Compound; System; Theory; Result
first transition state in the aqueous cleavage of the Si-H bond of Si(OSiH3)3-H (a cluster model of silicon's native oxide) by HF2⁻; "3 further explicit waters, etchant at 1 mol/L, associative path; at this point: Si-F forms and Si-O forms"; B3LYP-D4/C-PCM; "Si-H distance (bond to the leaving group) 1.480 Å; magnitude of the imaginary frequency 74 cm-1"
gaseous SiH2(NsBu2)⁻; singlet, anion of: (di-sec-butylamido)dihydridosilicon; ωB97X-D3(BJ); "Si-H distance (center to ligand) 1.546 Å; Si-N distance 1.820 Å; H-Si-H angle 93 degrees; smallest H-Si-N angle 99 degrees; largest H-Si-N angle 101 degrees"
gaseous SiH2ClI; name: chloroiodosilane; ωB97X-D3(BJ); "Si-H distance (center to ligand) 1.472 Å; Si-Cl distance 2.042 Å; Si-I distance 2.407 Å; Cl-Si-H angle 109 degrees; Cl-Si-I angle 110 degrees; H-Si-H angle 112 degrees"
gaseous SiH2(NCO)⁻; singlet, anion of: dihydrido(isocyanato)silicon; ωB97X-D3(BJ); "Si-H distance (center to ligand) 1.535 Å; Si-N distance 1.848 Å; H-Si-H angle 94 degrees; H-Si-N angle 96 degrees"
gas-phase oxidative addition MoCp(CO)(NO) + SiH2Cl2 → MoH(SiHCl2)Cp(CO)(NO); -; ωB97X-D3(BJ); "Si-H distance (reacting bond in the second reactant) 1.47 Å; Si-H Mayer bond order (reacting bond in the second reactant) 0.94; Hirshfeld charge on the Si in the second reactant 0.35 e"
the gas-phase insertion SiH(CH3)3 + SiHCl → CH3Si(CH3)2SiH2Cl; -; ωB97X-D3(BJ); "Si-H distance (reacting bond in the first reactant) 1.49 Å; Si-H Mayer bond order (reacting bond in the first reactant) 0.94; Hirshfeld charge on the Si in the first reactant 0.36 e"
first intermediate in the aqueous cleavage of the Si-H bond of Si(GeH3)F2-H (a cluster model of SiGe) by F⁻; "3 further explicit waters, etchant at 1 mol/L, associative path; at this point: adduct"; B3LYP-D4/C-PCM; Si-H distance (bond to the leaving group) 1.482 Å
vapor-phase oxidative addition (OA) step RhH(CO)3 + SiH2Cl2 → RhH2(SiHCl2)(CO)3; -; ωB97X-D3(BJ); "Si-H distance (broken bond, in the product) 2.39 Å; Si-H Mayer bond order (broken bond, in the product) 0.11; Rh-Si distance (new bond in the product) 2.32 Å; Rh-Si Mayer bond order (new bond in the product) 0.87; Rh-H distance (new bond in the product) 1.58 Å; Rh-H Mayer bond order (new bond in the product) 0.79"
the first transition state in the aqueous cleavage of the Si-H bond of Si(SiH3)F2-H (a cluster model of silicon) by HF2⁻; "3 further explicit waters, etchant at 1 mol/L, associative path; at this point: Si-F forms"; B3LYP-D4/C-PCM; "Si-H distance (bond to the leaving group) 1.468 Å; magnitude of the imaginary frequency 73 cm-1; Si-F distance (forming bond) 2.278 Å; angle between the forming bond and the bond to the leaving group 79 degrees"
first-order saddle point along the gas-phase silylation pathway from SiHCl3 + Si2H6 to SiH3SiCl3 + SiH4; singlet pathway; ωB97X-D3(BJ); "Si-H distance (breaking bond) 1.59 Å; Si-H Mayer bond order (breaking bond) 0.51; Si-Si distance (breaking bond) 2.60 Å; Si-Si Mayer bond order (breaking bond) 0.46; Si-Si distance (forming bond) 2.58 Å; Si-Si Mayer bond order (forming bond) 0.51"
the transition state of the gas-phase silylation SiH3N(CH3)2 + SiH2Cl2 → CH3N(CH3)SiH2SiHCl2 + H2; singlet path; ωB97X-D3(BJ); "Si-H distance (shorter breaking bond) 1.69 Å; Si-H Mayer bond order (shorter breaking bond) 0.48; Si-H distance (longer breaking bond) 1.85 Å; Si-H Mayer bond order (longer breaking bond) 0.33; Si-Si distance (forming bond) 2.53 Å; Si-Si Mayer bond order (forming bond) 0.61"
gas-phase oxidative addition RhCp(CO) + SiH2Cl2 → RhH(SiHCl2)Cp(CO); -; ωB97X-D3(BJ); "Si-H distance (broken bond, in the product) 2.35 Å; Si-H Mayer bond order (broken bond, in the product) 0.12; Rh-Si distance (new bond in the product) 2.27 Å; Rh-Si Mayer bond order (new bond in the product) 0.92; Rh-H distance (new bond in the product) 1.56 Å; Rh-H Mayer bond order (new bond in the product) 0.79"
the second intermediate in the aqueous cleavage of the Si-H bond of SiH(SiH3)2-H (a cluster model of silicon) by OH⁻; "4 further explicit waters, etchant at 1 mol/L, associative path; at this point: with the bond broken and a new group on the center"; B3LYP-D4/C-PCM; "Si-H distance (bond to the leaving group) 3.323 Å; Si-O distance (new bond) 1.659 Å; angle between the new bond and the bond to the leaving group 40 degrees"
gaseous SiH3(hmds); name: (bis(trimethylsilyl)amino)silane; ωB97X-D3(BJ); "Si-H distance (center to ligand) 1.489 Å; Si-N distance (center to ligand) 1.725 Å; smallest H-Si-H angle (at the central atom) 107 degrees; largest H-Si-H angle (at the central atom) 108 degrees; smallest H-Si-N angle (at the central atom) 109 degrees; largest H-Si-N angle (at the central atom) 113 degrees"
gaseous SiHCl⁺; doublet, cation of: chlorosilylene; ωB97X-D3(BJ); "Si-H distance 1.500 Å; Si-Cl distance 1.949 Å; Cl-Si-H angle 117 degrees"
gaseous SiHCl3; -; PBE0-D3(BJ); "Si-H distance (centre to ligand) 1.468 Å; Si-Cl distance (centre to ligand) 2.030 Å; intrinsic atomic orbital charge on the central Si 1.02 e; Bader charge on the central Si 2.89 e"